Calculations on atomic H adsorbed on GaN(0001), with three F for every four top Ga atoms (adsorbate surface density 0.95 × 10¹⁸ m⁻²) with r2SCAN+rVV10 (remark: distant slab atoms move, so it may depend on the cell's size; the slab has an unscreened polarization field; a bond of the surface opens) yield a shortest bond from adsorbate H to surface N of 1.03 Å.